Computed values

Cu2InAlSeS3 [P1, triclinic] by r²SCAN+D3(BJ)-ATM → E_f -0.80 eV atom⁻¹
Mg2ZnO3 (magnesium zinc oxide) [I4/mmm, tetragonal], uniaxial [110] strain of +2.4%, laterally clamped by LDA → calculated bandgap energy 2.33 eV